DFT results

HSE06 gives tetragonal La2MgO2Se2 (P-4m2, No. 115) a high-frequency dielectric constant ε∞ of 5.04, an index of refraction of 2.25, a birefringence δ of 0.079, an electronic zero-frequency reflectivity R(0) of 0.147 and an electronic polarisability of 21.0 Å³ per formula unit.